Computed values

Formula & Case & Method & Remark & Quadrupole coupling C_Q of ¹⁷O [MHz] & Field-gradient asymmetry η \\
\hline
low-density amorphous structure of InGaZnO4 at 5.24 grams per cubic centimetre & O atom (bonded to 2 Ga and 1 Zn at 1.82 to 1.94 Å), quenched structure 7, no defects & r2SCAN & such values missed their lab check; a learned potential made the glass & 5.19 & 0.72 \\